First-principles data

Formula; Symmetry; System; Theory; Remark; Result
Ge2 Ru1 Ti2; P4/mbm, no. 127; -; PET-OMat-S (machine-learned potential); -; "c44 87.02 GPa; Hill-averaged Poisson ratio 0.284; longitudinal wave speed cL in a polycrystal 5.846 km s⁻¹; polycrystalline transverse sound velocity 3.209 km s⁻¹; Debye temperature from elastic constants 425.8 K"
Cu1 F6 Mo1; R-3, no. 148; -; PBEsol; -; atomic volume 13 Å3/atom
Al1 Bi3 Ni12; P4/mmm, no. 123; -; LDA; -; D(E) averaged from about 0.4 eV below to about 0.4 eV above EF 0.749 states/eV per atom
Mn1 Nb2 Ru3; P4/mmm, no. 123; -; WC; not the ground state; atomic volume 15 Å3/atom
ordered In₀.₇₅Ga₀.₂₅Te; Pmmm, no. 47; -0.8% uniaxial strain along [010]; PET-OMAD-S (machine-learned potential); -; "strain-induced change in total energy 0.349 meV atom⁻¹; σ (uniaxial, tension positive) -0.503 GPa"
Co2 Ti1; I4₁/amd, no. 141; -; PBEsol; -; ΔHf -0.3 eV atom⁻¹
C10 Hg1 Mn2 O10; P-1, no. 2; -; HSE06; -; computed smallest valence-to-conduction band gap at the same k-point 3.781 eV
CO2-III; Cmce; at 2 GPa; r2SCAN+rVV10; -; computed smallest valence-to-conduction band gap at the same k-point 7.963 eV
Ba2CuCd4Al3; P-4m2; -; rev-vdW-DF2; doubtful: it includes the strain energy of another functional's geometry; ΔHf -0.2 eV atom⁻¹
Ca2ZnSn; Fm-3m; on the lattice of Ca2HgSn; LDA; doubtful: so small a gap may close between the k-points; "photon energy at which the absorption coefficient reaches 10 μm⁻¹ 0.237 eV; spectral reflectance at 589 nm 55.14 %; refractive index at 589 nm 2.876; extinction coefficient k at 589 nm 3.259; refractive index at 193 nm 0.827; extinction coefficient k at 193 nm 1.440"
Nb2VS4Te2; P3m1; -; optPBE-vdW; -; computed Eg 0.0 eV
Cd1 S2 Se2 Zn3; R-3m, no. 166; -; MACE-MPA-0 (machine-learned potential); -; lowest optical phonon frequency at Γ (imaginary shown as negative) 23.03 cm-1